Computed values

## In4GaP4As (Imm2)
PET-MAD-S 1.6 (machine-learned potential) results
bulk modulus: 65 GPa

## VWSe2Te2 (P3m1)
MS-PBEl results
remark: doubtful: so small a gap may close between the k-points
theoretical E_gap: 0.0 eV

## Au2Al (Fm-3m)
r2SCAN-L results
mean atomic volume: 19 Å³ per atom

## Ta2Ti3C2N3 (P3m1)
DFT (PBEsol) results
mean atomic volume: 10 Å³ per atom